Computed values

Y3Pd [Pnma], (100) surface, 7.0 Å film by DFT (r2SCAN) -> WF 3.00 eV